Computed values

PBEsol predicts that Th diffusion along the Σ5(310)[001] STGB in fcc Ir (remark: the same calculation in r2SCAN missed its lab check) has a ΔE_sub of Th relative to the most stable Th state there of 0.00 eV, an energy of the Th–vacancy complex on Ir sites above the most stable Th configuration there of 0.80 eV and a relative energy of the Th interstitial or interstitialcy, referenced to the most stable Th state there of 1.29 eV.